Compound, Symmetry, Case, Method, Result, experiment
GaAlN2, P3m1, -, phonons at Γ and the response to a field (r²SCAN), "static permittivity, as AMSET was given it 9.0; polar phonon's effective energy 101 meV", -
rhombohedral Cd₄TeS₃ (11-20), R3m, -, DFT-r2SCAN, surface energy 0.33 J/m2, -
hexagonal Zr₃Al₃C₅, P6₃/mmc, -, DFT-r2SCAN, shear modulus 166 GPa; Young's modulus 392 GPa, "shear modulus 157 GPa (ceramic), Young's modulus 374 GPa (ceramic)"
rhombohedral CsPd₂O₃, R-3m, "temperature: 300, grain: 20, mass of: O, mass: 64.0", "Boltzmann equation in r²SCAN, with O's mass set to 64", "mean lattice thermal conductivity at 300 K by the Boltzmann equation in r2SCAN, with one element's mass changed 4.52 W/(m K); lattice thermal conductivity in its best direction at 300 K by the Boltzmann equation in r2SCAN, with one element's mass changed 5.88 W/(m K); lattice thermal conductivity in its worst direction at 300 K by the Boltzmann equation in r2SCAN, with one element's mass changed 1.79 W/(m K); ratio of the best direction's lattice thermal conductivity to the worst's at 300 K by the Boltzmann equation in r2SCAN, with one element's mass changed 3.28; mean lattice thermal conductivity with one isotope of each element at 300 K by the Boltzmann equation in r2SCAN, with one element's mass changed 4.66 W/(m K); mean width of the phonons, as a share of their frequency, at 300 K by the Boltzmann equation in r2SCAN, with one element's mass changed 1.09 %", -